First-principles data

Ba2IrCu (space group R3m, #160), neutral Cu monovacancy, relative to the pure elements, supercell of 28 atoms | HSE06 hybrid DFT (remark: doubtful: it includes the strain energy of another functional's geometry) | defect formation enthalpy ΔH_f: 0.9 eV
Mg2VI6 (space group C2/m), sheet, 2 layers | HSE12 | net magnetic moment μ: 0.3 Bohr magnetons per atom
KGdS2 (space group R-3m, #166), (11-20) surface, slab thickness = 8.1 Å | DFT (PBEsol) | surface energy: 0.7 J m⁻²
AuCu14Al (space group Amm2), neutral Au-on-Cu antisite (site 2 of 7), 48-atom cell, from the pure elements | PET-OMat-S (machine-learned potential) | defect formation enthalpy ΔH_f: 0.0 eV
PbClI (space group P4/nmm, #129) | r2SCAN meta-GGA | calculated E_g (direct): 3.048 eV
AgCrTiS4 (space group I212121), neutral Ag-on-Cr antisite, 28-atom cell, from the pure elements | HSE06 hybrid DFT (remark: doubtful: it includes the strain energy of another functional's geometry) | defect formation enthalpy ΔH_f: 4.3 eV
ordered KI0.25Cl0.75 (space group Pm-3m, #221) | PET-OMAD-S (machine-learned potential) | V/N: 34 Å^3/atom
Ga3Al2PSb4 (space group R3m, #160), (11-20) surface, slab thickness = 6.4 Å | r2SCAN meta-GGA | CBM depth below vacuum: 4.8 eV
Sc8S (space group P-62m) | DFT (PBEsol) | calculated band-gap energy: 0.0 eV
Cs2TlSb (space group Imm2, #44), (1 0 0) surface, slab thickness = 9.2 Å | r2SCAN+D3(BJ)-ATM+SOC | calculated band-gap energy: 0.8 eV
SrHfO3 (space group Pnma), Y substituting for Sr, 1 in 8 | r2SCAN meta-GGA | energy of substitution: 1.5 eV
Mn2ZnGa (space group Fm-3m, #225), (1 1 0) surface, slab thickness = 4.1 Å | HSE06 hybrid DFT | electronic density of states near the Fermi level (within about 0.2 eV): 0.404 states/eV per atom | largest local magnetic moment (spin contribution): 4.361 Bohr magnetons
Rb2TcF6 (space group P-3m1, #164), neutral native Tc interstitial, relative to the pure elements, supercell of 27 atoms | r2SCAN meta-GGA (remark: doubtful: the cell isn't fully relaxed) | defect formation enthalpy ΔH_f: 1.4 eV
CaAg2GeS4 (space group I222, #23) | DFT-LDA (remark: doubtful: it includes the strain energy of another functional's geometry) | formation enthalpy: -0.7 eV atom⁻¹
Al7P2AsSb4 (space group R3m, #160), Sn incorporated on the Sb sublattice (site 1 of 4), 1 in every 16 substituted | r2SCAN+D3(BJ) (remark: doubtful: the moment doesn't fit the electron count, so bands are partly filled on this k-mesh) | total magnetic moment per cell: 0.556 Bohr magnetons | largest local magnetic moment (spin contribution): 0.094 Bohr magnetons
PbCd2SeTe2 (space group Cm, #8), (0 1 0) surface, slab thickness = 6.8 Å | DFT-LDA | E_vac − E_VBM: 5.2 eV
Ba2Au6Tl5In (space group Pm, #6) | SevenNet-l3i5 (machine-learned potential) | shear sound speed (polycrystalline): 0.775 km s⁻¹ | θ_D from the mean sound velocity: 86.38 K
Mo2Ir3Si4 (space group Imm2) | BEEF-vdW (remark: doubtful: it includes the strain energy of another functional's geometry) | formation enthalpy: -0.3 eV atom⁻¹
CdSbSe2I (space group C2/m), (110) surface, 7.9 Å film | r2SCAN meta-GGA | CBM depth below vacuum: 4.3 eV
AsP3 (space group R3) | PET-OMat-S (machine-learned potential) | V/N: 21 Å^3/atom
CsScUSe5 (space group Cmcm) | PBEsol+SOC | electronic density of states near the Fermi level (within about 0.4 eV): 0.734 states/eV per atom | largest local magnetic moment (spin contribution): 1.644 Bohr magnetons | largest orbital moment magnitude on any atom: 2.824 Bohr magnetons
NiAgCu2In2 (space group P3m1, #156), (11-20) surface, slab thickness = 4.4 Å | HISS (remark: doubtful: it includes the strain energy of another functional's geometry) | surface energy: 1.0 J m⁻²
MgZnS2 (space group I-42d) | r2SCAN meta-GGA | calculated band-gap energy: 3.4 eV
YCr6Ge6 (space group P6/mmm), (10-11) surface, 7.7 Å film | DFT (PBEsol) (remark: doubtful) | net magnetic moment μ: 0.2 Bohr magnetons per atom